First-principles data

[r²SCAN+rVV10] ZrSnTe (space group #129): shear modulus = 61 GPa, Young's modulus (Y) = 150 GPa
[DFT-r2SCAN] AlSiCN (space group #31), (100) slab: specific surface energy = 2.6 J m-2